C1 Cr1 Fe2 Sn1 (space group P4/mmm, tetragonal) (uniaxial strain ∥ [001]: +1.5%) was studied in PET-OMat-S (machine-learned potential), where its E_strain equals 2.208 meV atom⁻¹ and its stress along the uniaxial loading direction (positive for tension) equals 3.936 GPa.